Calculated properties

- gas-phase dissociative electron attachment e⁻ + SeMe(NEt2) → SeMe⁻ + NEt2: ωB97M-V//ωB97X-D3(BJ) (remark: not checked against measurements) thermochemical threshold energy at 0 K 0.30 eV